Within DFT (PBE), the neutral v_Mo defect in VMoN2 (space group P63/mmc, no. 194) (32 atoms/cell) is found to have a D(E) averaged from about 0.4 eV below to about 0.4 eV above E_F of 0.491 states/eV per atom. Within DFT (PBEsol), a neutral Al vacancy in La2FeAlO6 (space group R-3) (40-atom cell) (remark: not the ground state; doubtful) is found to have a calculated width of the largest electronic gap close to E_F of 0.455 eV. ordered BSi6.5Sn7.5 (space group Cm, no. 8) (near configuration) was studied in DFT (PBE) (remark: doubtful), where its pair interaction energy (negative = attractive) equals 0.250 eV. Within rSCAN, the (100) face of ordered Si0.5Ge0.5 (space group Iba2, no. 45) (H-capped slab of thickness 6.8 Å) is found to have an EA of 3.7 eV. Within revPBE, the (111) face of damiaoite (PtIn2) (slab thickness = 7.5 Å) (remark: doubtful: it includes the strain energy of another functional's geometry) is found to have an E_surf of 0.6 J/m^2. Within DFT (PBEsol), RhCu3 (space group Cmmm, no. 65) is found to have a D(E) averaged from about 0.4 eV below to about 0.4 eV above E_F of 0.670 states/eV per atom. A 2D sheet of Ga6Te2SSe3 was studied in DFT-LDA (remark: doubtful: it includes the strain energy of another functional's geometry), where its ΔE_mix vs. isostructural 2D Ga2TeSe and 2D Ga2SSe equals -10.37 meV atom⁻¹. Within DFT (PBE), the (001) face of RbF (space group Fm-3m, no. 225) (slab thickness = 5.5 Å) is found to have an EA of 0.8 eV.